Calculated properties

r2SCAN meta-GGA predicts that Mg3Sc (No. 123) has a saturation magnetisation μ_0M_s of 0.080 T and a DOS spin polarization at EF of 24 %.